Simulation summary

transition-state theory on rev-vdW-DF2//r²SCAN+rVV10 run on dried amorphous SiO2, with strained, exposed Si and 1.4 free OH per nm², bis(ethylcyclopentadienyl)ruthenium adsorbed on a full inhibitor layer of aniline (bound by aniline → C6H6N* + H*; 1.4 per nm²), less one molecule per cell,, 1.45 nm² cell, gas at 10 Pa (remark: not checked against measurements; crowded by its periodic images; one patch of a glass that a learned potential made; the slab has a lower form; with estimated vibrations) finished: log10 of the equilibrium fractional coverage by the intact molecule, ignoring reactions (250 °C) = -5.5
transition-state theory on r²SCAN+rVV10 run on monoclinic HfO2(-111) chlorinated to 2.3 Cl/nm² at terminal sites and 6.9 Cl/nm² at bridging sites, reaction Mo(CO)6 → Mo(CO)5* + CO, 1.31 nm² slab cell, gas phase at 10 Pa (remark: this method missed its lab check on sticking probabilities; includes the strain of a crowded layer) finished: log10 of the net rate per site in s⁻¹, ignoring competing reactions (150 °C) = -11.6, log10 of the net rate per site in s⁻¹, ignoring competing reactions (250 °C) = -9.2, log10 of the net rate per site in s⁻¹, ignoring competing reactions (350 °C) = -7.5, log10 of the net rate per site in s⁻¹, ignoring competing reactions (450 °C) = -6.2